O<sub>6</sub>SnTi<sub>2</sub> (P-31m, #162) (gap: HSE06, wavelength: 589, thickness: 500) was studied in r2SCAN with independent particles and HSE06's gap, where its spread of the onset of absorption between polarisations equals 0.03 eV, its absorption coefficient at 589 nm equals 0.00 per μm, its limiting solar efficiency of a film 500 nm thick equals 0.0 %, its electronic permittivity by independent particles equals 5.14 and its Abbe number equals 20.0. BaFPZn (P4/nmm, #129) was studied in r2SCAN+rVV10 with independent particles and HSE06's gap, where its spread of the onset of absorption between polarisations equals 0.68 eV, its electronic permittivity by independent particles equals 6.60 and its absorption coefficient at 589 nm equals 0.15 per μm. Within r2SCAN with independent particles and r2SCAN's gap, Fe<sub>2</sub>La<sub>2</sub>S<sub>5</sub> (Cmc2<sub>1</sub>, #36) (gap: own, wavelength: 589, thickness: 500) is found to have a spread of the onset of absorption between polarisations of 0.31 eV, an absorption coefficient at 589 nm of 12.85 per μm, a limiting solar efficiency of a film 500 nm thick of 15.8 % and an electronic permittivity by independent particles of 12.84. Within r2SCAN with independent particles and HSE06's gap, SrCd3O4 (Cmmm) (gap: HSE06, wavelength: 589, thickness: 500) is found to have a spread of the onset of absorption between polarisations of 0.14 eV, an absorption coefficient at 589 nm of 0.02 per μm, a limiting solar efficiency of a film 500 nm thick of 10.4 % and an electronic permittivity by independent particles of 4.69. Within r2SCAN+rVV10 with independent particles and HSE06's gap, In2AlN3 (Cmc21) is found to have a spread of the onset of absorption between polarisations of 0.05 eV, an electronic permittivity by independent particles of 5.53 and an absorption coefficient at 589 nm of 0.46 per μm. chalcopyrite InLiSe<sub>2</sub> was studied in r2SCAN with independent particles and HSE06's gap, where its spread of the onset of absorption between polarisations equals 0.06 eV, its electronic permittivity by independent particles equals 5.47, its limiting solar efficiency of a film 500 nm thick equals 7.5 % and its absorption coefficient at 589 nm equals 0.00 per μm. SbScTe<sub>3</sub> (Pnma, #62) was studied in r2SCAN with independent particles and HSE06's gap, where its spread of the onset of absorption between polarisations equals 0.18 eV, its electronic permittivity by independent particles equals 14.67, its limiting solar efficiency of a film 500 nm thick equals 28.0 % and its absorption coefficient at 589 nm equals 27.50 per μm. Ca3PbS4 (Pmmm) (gap: HSE06, wavelength: 589, thickness: 500) was studied in r2SCAN with independent particles and HSE06's gap, where its spread of the onset of absorption between polarisations equals 0.51 eV, its absorption coefficient at 589 nm equals 0.00 per μm, its limiting solar efficiency of a film 500 nm thick equals 5.9 %, its electronic permittivity by independent particles equals 6.14 and its Abbe number equals 7.1. Within r2SCAN with independent particles and G0W0's gap, ordered Mg<sub>0.2</sub>Cd<sub>0.8</sub>Se (I-4, #82) is found to have a spread of the onset of absorption between polarisations of 0.01 eV, an electronic permittivity by independent particles of 5.43 and an absorption coefficient at 589 nm of 0.00 per μm. kesterite-type Cu<sub>2</sub>GeS<sub>4</sub>Zn (gap: G0W0, wavelength: 248, thickness: 500) was studied in r2SCAN+rVV10 with independent particles and G0W0's gap, where its spread of the onset of absorption between polarisations equals 0.09 eV, its absorption coefficient at 248 nm equals 58.85 per μm, its limiting solar efficiency of a film 500 nm thick equals 29.0 % and its electronic permittivity by independent particles equals 7.85. In experiments on Cu2GeS4Zn (phase not stated), the electronic permittivity is 6.3 (Sellmeier extrapolation to infinite wavelength, spectroscopic ellipsometry). Within r2SCAN with independent particles and G0W0's gap, AlCdSSb (Pca2<sub>1</sub>, #29) (gap: G0W0, wavelength: 589, thickness: 30) is found to have a spread of the onset of absorption between polarisations of 0.60 eV, an absorption coefficient at 589 nm of 0.38 per μm, a limiting solar efficiency of a film 30 nm thick of 4.56 % and an electronic permittivity by independent particles of 7.32. CuGaGeTe4 (I-4) was studied in r2SCAN with independent particles and HSE06's gap, where its spread of the onset of absorption between polarisations equals 0.14 eV, its electronic permittivity by independent particles equals 11.78, its limiting solar efficiency of a film 500 nm thick equals 16.2 % and its absorption coefficient at 589 nm equals 32.01 per μm. cubic Na<sub>2</sub>O<sub>4</sub>W (gap: HSE06, wavelength: 589, thickness: 500) was studied in r2SCAN with independent particles and HSE06's gap, where its spread of the onset of absorption between polarisations equals 0.00 eV, its absorption coefficient at 589 nm equals 0.00 per μm, its limiting solar efficiency of a film 500 nm thick equals 0.0 %, its electronic permittivity by independent particles equals 3.22 and its Abbe number equals 40.2. calcite-type BO<sub>3</sub>V (R-3c, #167) was studied in r2SCAN+U with independent particles and r2SCAN+U's gap, where its spread of the onset of absorption between polarisations equals 0.17 eV, its electronic permittivity by independent particles equals 4.66, its absorption coefficient at 589 nm equals 14.11 per μm and its limiting solar efficiency of a film 50 nm thick equals 6.7 %. AlSbTeZn (R3m, #160) was studied in r2SCAN with independent particles and HSE06's gap, where its spread of the onset of absorption between polarisations equals 0.34 eV, its electronic permittivity by independent particles equals 8.57, its limiting solar efficiency of a film 500 nm thick equals 16.7 % and its absorption coefficient at 589 nm equals 0.52 per μm. Within r2SCAN+rVV10 with independent particles and HSE06's gap, InK<sub>2</sub>NaSb<sub>2</sub> (Cmce, #64) is found to have a spread of the onset of absorption between polarisations of 0.35 eV, an electronic permittivity by independent particles of 8.51, a limiting solar efficiency of a film 500 nm thick of 29.5 % and an absorption coefficient at 589 nm of 19.27 per μm.